Calculated properties

Task: estimate the ωB97M-V/SMD//B3LYP-D4 with no outer waters result for aqueous [Bi(NH2OH)2(H2O)6]³⁺ (distorted dodecahedral, singlet, ligand bound by 2 O on N, protonated at amine N ×2; ligand, in any protonation state: hydroxylamine).
Answer: intrinsic atomic orbital partial charge on bismuth 1.78 e, mean intrinsic atomic orbital (IAO) charge per NH2OH ligand 0.26 e, average IAO charge per water ligand 0.12 e and charge of the most positive hydrogen atom in the intrinsic atomic orbital basis 0.433 e